With GGA-PBE, we obtain for the α-Al2O3(10-11) surface (4.0 Å film) a surface energy of 1.87 J/m². Experiment gives Al2O3 (R-3c) a mean surface energy of 1 J/m² (from equilibrium with liquid nickel, sessile drop). With PET-OMat-S (machine-learned potential), we obtain for the NiFe(010) surface [#65] (16.1 Å film) a surface energy of 2.37 J/m². Calculations on the (001) surface of NiWO4 [P2/c] (9.9 Å film) with revPBE (remark: doubtful: it includes the strain energy of another functional's geometry) yield a surface energy of 0.81 J/m². Calculations on the Fe5CoNi4(110) surface [#10] (8.5 Å film) with MEAM (force field) yield a surface energy of 2.19 J/m².